Simulation summary

crystal & symmetry & system & functional & remark & result \\
\hline
K$_2$MnCl$_5$Br & I4mm & - & r2SCAN meta-GGA & - & enthalpy of formation -1.68 eV per atom \\
HgNO$_2$ & P2$_1$/c & under 1.5 GPa pressure & HSE06+D3(BJ) & doubtful: it relaxed to a cell whose proportions differ from the given one's by over 8% & volume per atom 16.0 Å³/atom \\